Calculated properties

YAG (Y3Al5O12) in Ia-3d, B on Al's site, on the 24d site with 4 O neighbours at a mean 1.77 Å by DFT-HSE06 (remark: a charge may not be stable) → emission width at 300 K (electron capture at charge +1) 0.94 eV
clean Mo(110) surface, reaction InCp → In* + C5H5* (InCp = (cyclopentadienyl)indium), surface cell area 1.12 nm² by r2SCAN+rVV10 → Bader charge of the reacting In atom at the transition state 0.14 e